First-principles data

## amorphous SiO2 with 4.1 OH per nm², reaction [C2H3O2]* + Ru(C6H6)(chd) → [C2H3O2]Ru(C6H6)* + chd (Ru(C6H6)(chd) = (benzene)(1,3-cyclohexadiene)ruthenium) at a full inhibitor layer of acetic acid (bound by AcOH + OH* → C2H3O2* + H2O; 3.4 per nm²), 1.45 nm² cell, gas at 10 Pa
transition-state theory on rev-vdW-DF2//r²SCAN+rVV10 results
remark: not checked against measurements; from a constrained structure, not a true saddle; one patch of a glass that a learned potential made; the products lie above the transition state; the slab has a lower form; with estimated vibrations
log10 of the rate constant of the reaction from the adsorbed state in s⁻¹ (250 °C): -15.9